DFT-r2SCAN predicts that a neutral vacant N site (Va$_{N}$) (6-fold site) in N$_5$Zr$_4$ (space group C2/m) (27-atom simulation cell) has an average outward movement of the atoms coordinating the defect site of 0.106 Å and a maximum host-atom displacement of 0.117 Å.
r²SCAN+rVV10 gives substitutional Pb on the Ta site (Pb$_{Ta}$) in CGaTa$_2$ MAX phase (1 in every 16 substituted) a DOS within ~0.4 eV of E$_F$ of 0.353 states/eV per atom.
PBEsol+DMFT gives a neutral vacant Ge site (Va$_{Ge}$) in CaCoGe$_2$Ni (space group I$\bar{4}$m2) (25-atom simulation cell) a largest long-lived d-shell local moment in the paramagnetic state of 0.883 μ_B and a maximum equal-time d-shell moment of 1.580 μ_B.
DFT (LDA) gives PdSn$_3$Sr (space group I4mm) a DOS within ~0.4 eV of E$_F$ of 0.330 states/eV per atom.
DFT-HSE06 predicts that SSb$_4$Sc$_5$(110) surface (space group I4/mmm) (8.6 Å thick film) has a calculated VBM–CBM gap of 0.0 eV.
DFT-r2SCAN gives a neutral vacant Sc site (Va$_{Sc}$) (site 2 of 4) in N$_2$ScY (space group R3m) (pure-element reservoirs, 48-atom supercell) a defect formation energy of 10.0 eV.
DFT-HSE06 gives substitutional Al on the Fe site (Al$_{Fe}$) (site 2 of 2) in Fe$_6$GaMn (space group P$\bar{6}$m2) (1 in every 18 substituted) (remark: doubtful: it includes the strain energy of another functional's geometry) a substitution energy E$_{sub}$ of -1.0 eV.
DFT-HSE06 gives Mg$_3$Zr$_4$ (space group P6$_3$/m) a DOS within ~0.4 eV of E$_F$ of 0.644 states/eV per atom.
GAM predicts that HfSnZr (space group Pnma) (remark: doubtful: it includes the strain energy of another functional's geometry) has an E$_{form}$ of -0.4 eV/atom.
DFT-r2SCAN predicts that Zn substituting for Ta in wolframite InTaO4 (space group P2/c) (1 in 4) has a calculated largest E$_g$ near the Fermi energy of 3.199 eV and a calculated E$_{gap}$ (HOMO-LUMO) of 0.108 eV.
PET-OMat-S (machine-learned potential) predicts that Mg5Rh4Ga2 (space group P-1) has an E$_{form}$ of -0.5 eV/atom.
BLYP predicts that the (100) surface of Zr2InAl (space group I-4m2) (10.4 Å film) (remark: doubtful: it includes the strain energy of another functional's geometry) has an E$_{surf}$ of 1.1 J/m2.
DFT-HSE06 predicts that Fe$_5$Ni$_2$PdPt$_2$(110) surface (space group Pmmm) (4.3 Å thick film) (remark: doubtful: the cells may be in different spin or electronic states, so their differences needn't come from the stated change) has a net magnetic moment μ of 1.9 μB per atom.
PET-MAD-S 1.6 (machine-learned potential) gives Rb$_2$Te$_5$ (space group C2/m) a cell volume per atom of 40 A^3/atom.
DFT-r2SCAN gives N$_6$Ta$_3$TiW$_2$ (space group P3m1) an E$_{form}$ of -1.0 eV/atom.
DFT (LDA) gives substitutional P on the Ga site (P$_{Ga}$) in hexagonal GaO$_3$Y (space group P6$_3$cm) (1 in every 6 substituted) a calculated largest E$_g$ near the Fermi energy of 2.034 eV and a calculated E$_{gap}$ (HOMO-LUMO) of 2.034 eV.
DFT-HSE06 gives substitutional Ca on the Sr site (Ca$_{Sr}$) (14-fold site) in O$_2$Sn$_3$Sr$_9$ (space group P$\bar{3}$m1) (11.1% Ca-doped) a calculated largest E$_g$ near the Fermi energy of 0.300 eV and a calculated E$_{gap}$ (HOMO-LUMO) of 0.300 eV.
DFT-HSE06 gives substitutional Rh on the Zn site (Rh$_{Zn}$) in GaInO$_4$Zn (space group R3m) (1 in every 7 substituted) a calculated E$_{gap}$ (HOMO-LUMO) of 0.336 eV and a highest spin magnetic moment among all atomic sites of 0.809 μ_B.
N12 predicts that Al$_2$C$_3$Ti$_5$ MAX phase has a DOS within ~0.4 eV of E$_F$ of 0.379 states/eV per atom.
HSE03 gives GaMoO$_4$(110) surface (space group I4$_1$md) (4.6 Å thick film) (remark: doubtful: this k-mesh is coarse for a metal) a valence band maximum below the vacuum level of 5.7 eV.
DFT-PBEsol predicts that the (10-11) surface of Sc3Zr2N4 (space group R-3m) (11.0 Å film) has an E$_{surf}$ of 2.8 J/m2.
PET-OMat-S (machine-learned potential) gives Be2Ag4SiGeTe8 (space group Amm2) a G$_H$ of 16.04 GPa, a Hill Young's modulus E$_H$ of 42.87 GPa, a maximum zone-centre vibrational frequency of the computational cell of 429.9 1/cm, an alloy formation enthalpy from the I$\bar{4}$2m parent compounds BeAg$_2$SiTe$_4$ and BeAg$_2$GeTe$_4$ of 0.734 meV per atom, a VRH Poisson's ratio of 0.336 and a longitudinal acoustic velocity (polycrystalline average) of 3.413 km/s.
r²SCAN-L predicts that CuNi$_2$Pt$_2$Ru$_3$ (space group I4mm) (remark: doubtful: it includes the strain energy of another functional's geometry) has an alloy formation enthalpy from the P4mm parent compounds PtNiCu$_2$ and PtNiRu$_2$ of 108.4 meV per atom.
DFT-HSE06 predicts that the (110) surface of KAgC2 (space group P4/mmm) (9.0 Å film) has an E$_{surf}$ of 0.1 J/m2.